Calculated properties

Q: What does r²SCAN give for RbB$_3$S$_5$ (space group P1)?
A: The formation energy is -0.77 eV/atom.

Task: estimate the PET-OMat-S (machine-learned potential) result for Mg$_2$Zr$_2$Al (space group I4/mmm).
Answer: formation energy -0.20 eV/atom